DFT results

compound & theory & result \\
\hline
homogeneous gas reaction WOF4 + HCl → W(OH)ClF4 (addition route) & ωB97X-D3(BJ) & Hirshfeld stockholder charge of the first reactant's tungsten atom 1.01 e; H–Cl interatomic distance for the bond undergoing reaction in the second reactant 1.28 Å; H–Cl Mayer bond order in the second reactant (reacting bond) 0.99 \\
homogeneous gas reaction WO2Cl2 + HI → WO(OH)Cl2I (addition route) & ωB97X-D3(BJ) & Hirshfeld stockholder charge of the first reactant's tungsten atom 0.78 e; H–I interatomic distance for the bond undergoing reaction in the second reactant 1.61 Å; H–I Mayer bond order in the second reactant (reacting bond) 0.99 \\